formula; space group; case; method; remark; hole mass (harmonic mean over directions) [m_e]
CSe2; #136; under 1 GPa; r2SCAN+D4; doubtful; 0.733
C16H2Br2F10N4; P-1; -; r2SCAN+D3(BJ); doubtful; 2.519
Au3HfNaTe4; #215; +1.2% (001) biaxial strain; TPSS; -; 0.341
C28H22O2S4; #14; under 0.5 GPa; DFT-LDA; -; 1.389
Cl3CuRb2; #139; -; TASK; -; 3.754
AuH6LiRb2; #139; -0.5% [100] uniaxial strain; HSE; doubtful; 0.861
C7H8N4O; #4; -; rMGGAC; -; 2.822
MoO8WZr; #8; -; DFT-LDA; doubtful; 1.940